Computed values

Compound & Symmetry & System & Functional & Remark & Result \\
\hline
TaMg5O6 & No. 12 & - & LAK & doubtful: a missing or small moment may come from starting with too little spin, or none & N(E) within ~0.4 eV of EF 0.382 states/eV per atom \\
VTa2HfO8 & No. 21 & at p = 3 GPa & MS2 & - & N(E) within ~0.4 eV of EF 0.234 states/eV per atom; spin polarisation in the vicinity of the Fermi level 77.85 %; largest local spin magnetic moment μ_spin 2.344 Bohr magnetons \\
Ge3Sn8C & P3m1 & +3% biaxial strain in the (0001) plane, other dimensions held & GGA-PBEsol & - & N(E) within ~0.4 eV of EF 0.198 states/eV per atom; strain energy per atom 16.28 meV per atom; mean in-plane normal stress in the tension-positive convention 2.971 GPa \\
GaB2As3 & No. 186 & - & GGA-PBEsol & - & N(E) within ~0.4 eV of EF 0.110 states/eV per atom \\
Zr3NiLiCuAl3 & P-62c & at 12 GPa & vdW-DF2 & - & N(E) within ~0.4 eV of EF 0.644 states/eV per atom \\
Pt2VS2Se4 & No. 164 & spin polarization neglected & r²SCAN & - & N(E) within ~0.4 eV of EF 0.552 states/eV per atom \\
Ga2Al4N5As & P3m1 & - & GGA-PBEsol & - & N(E) within ~0.4 eV of EF 0.179 states/eV per atom \\
ZnCa & No. 123 & - & GGA-PBEsol & - & N(E) within ~0.4 eV of EF 0.679 states/eV per atom \\
CoRu8Nb2Ta & No. 8 & under biaxial strain of -1.5% in the (001) plane & r²SCAN & - & N(E) within ~0.4 eV of EF 1.058 states/eV per atom; strain energy per atom 12.35 meV per atom; mean in-plane normal stress in the tension-positive convention -9.366 GPa \\
Cu16AuAg3Hf4 & No. 215 & at p = 1.5 GPa & TM & - & N(E) within ~0.4 eV of EF 0.440 states/eV per atom \\
PdCaGe & No. 14 & - & HSE & - & N(E) within ~0.4 eV of EF 0.308 states/eV per atom \\
W3NbS4Se4 & No. 187 & - & HSE06+D3(BJ) & - & N(E) within ~0.4 eV of EF 0.161 states/eV per atom \\
In4Pt6CaSr & No. 191 & - & PBEsol+SOC & doubtful & N(E) within ~0.4 eV of EF 0.303 states/eV per atom \\
Ag2Pt9Cr & No. 123 & ferromagnetic (001) planes stacked antiferromagnetically & GGA-PBEsol & - & N(E) within ~0.4 eV of EF 1.048 states/eV per atom; largest local spin magnetic moment μ_spin 2.362 Bohr magnetons; energy relative to the FM-initialized state 8.50 meV per Cr atom \\
SrCaNb2O6 & Pmn21 & +0.75% uniaxial strain along [010] & r²SCAN & - & N(E) within ~0.4 eV of EF 0.301 states/eV per atom; strain energy per atom 0.318 meV per atom; uniaxial stress σ (positive in tension) 1.284 GPa \\
Rh3PO7 & No. 160 & at the lattice parameters of Co3PO7 & TM & - & N(E) within ~0.4 eV of EF 0.398 states/eV per atom \\
MoNbSeTe3 & P3m1 & - & r2SCAN+rVV10 & - & N(E) within ~0.4 eV of EF 0.299 states/eV per atom; spin polarisation in the vicinity of the Fermi level -27.05 %; largest local spin magnetic moment μ_spin 0.616 Bohr magnetons \\
Nb4WSe10 & R3m & -3% biaxial strain in the (0001) plane & rVV10 & - & N(E) within ~0.4 eV of EF 0.625 states/eV per atom; strain energy per atom 23.57 meV per atom; mean in-plane normal stress in the tension-positive convention -5.877 GPa \\
Sc8AsP3Sb4 & No. 139 & - & BEEF-vdW & - & N(E) within ~0.4 eV of EF 0.161 states/eV per atom \\
CSe2 & P-3m1 & - & r²SCAN & - & N(E) within ~0.4 eV of EF 0.538 states/eV per atom \\
Ta3Nb4C2N5 & R3m & - & LDA & - & N(E) within ~0.4 eV of EF 0.386 states/eV per atom \\
Pb3GeSn2 & P3m1 & - & AM05 & - & N(E) within ~0.4 eV of EF 0.281 states/eV per atom \\
Pd4Ni & R-3m & spins ferromagnetic & GGA-PBEsol & - & N(E) within ~0.4 eV of EF 1.553 states/eV per atom; spin polarisation in the vicinity of the Fermi level -30.25 %; largest local spin magnetic moment μ_spin 0.874 Bohr magnetons \\
NbSe2 & No. 186 & -1% strain applied along the [11-20] axis & r2SCAN+D3(BJ) & - & N(E) within ~0.4 eV of EF 0.717 states/eV per atom; strain energy per atom 0.993 meV per atom; uniaxial stress σ (positive in tension) -1.365 GPa \\